When BHCl2 adsorbed on Cu(111) is calculated with rev-vdW-DF2, the minimum bond length from adsorbed-species chlorine to surface copper is 2.49 Å, the minimum bond length from adsorbed-species boron to surface copper is 2.17 Å, the minimum bond length from adsorbed-species hydrogen to surface copper is 1.82 Å, the internal Cl-B bond length of the adsorbate is 1.85 Å and the internal B-H bond length of the adsorbate is 1.25 Å.